[r2SCAN, harmonic] LiB₆C [#71]: lowest optical phonon at Γ (negative if imaginary) by r2SCAN = 165 cm⁻¹, highest phonon at Γ without the LO shift by r2SCAN = 1123 cm⁻¹, lowest phonon among the waves that double the cell (negative if imaginary) by r2SCAN = 165 cm⁻¹, most imaginary phonon (negative, or 0 if there is none) by r2SCAN = 0 cm⁻¹, top of the phonon spectrum by r2SCAN = 1131 cm⁻¹, mean phonon frequency by r2SCAN = 693 cm⁻¹